DFT results

Q: What does r²SCAN give for AlGaSSe2 (P1, triclinic)?
A: The volume is 27.4 Å³ per atom.